Computed values

| Compound | Theory | Remark | Reaction energy (electronic) [eV] | Free energy change of the reaction at 200 °C, 1 bar of each gas [eV] | Free energy change of the reaction at 300 °C, 1 bar of each gas [eV] | Free energy change of the reaction at 400 °C, 1 bar of each gas [eV] |
|---|---|---|---|---|---|---|
| gas-to-solid reaction forming one Al3Ta(s) from Ta(CH3O)5(g) and 9/2 Al(CH3)3(g), with 3/2 Al(CH3O)(CH3)2(g), 7/2 CO(g) and 21/2 CH4(g) as by-products | r2SCAN+rVV10//rev-vdW-DF2 | this method missed its lab check, putting depositions too far uphill | -0.11 | -5.69 | -6.77 | -7.82 |
| the reaction MoO2Cl2(g) + 3/2 H2(g) + NH3(g) → MoN(s) + 2 HCl(g) + 2 H2O(g) | RPBE//rev-vdW-DF2 | this method missed its lab check, putting depositions too far uphill | 1.11 | 0.90 | 0.84 | 0.79 |